First-principles data

Hf8Al(1 0 1) surface (No. 139), 7.8-Å-thick slab by r2SCAN -> DOS within ~0.2 eV of EF 1.157 states/eV per atom